| crystal | symmetry | theory | result |
|---|---|---|---|
| Na3Pb2NpS6 | C2/m | r2SCAN meta-GGA | distance to the convex hull 17 meV/atom; cohesive energy Ec 3.83 eV per atom; mass density 5.21 g/cm³; formation energy per atom including spin-orbit coupling -1.208 eV per atom |
| LaMn2Ni3 | P6/mmm | r2SCAN meta-GGA | absolute value of eQV_zz/h at the manganese nucleus 36.2 MHz; highest NQR transition frequency for Mn 10.9 MHz; EFG Vzz (Ni) -1.42 ×10²¹ V/m²; EFG asymmetry (Ni) 0.33; absolute value of eQV_zz/h at the nickel nucleus 5.57 MHz; highest NQR transition frequency for Ni 2.83 MHz |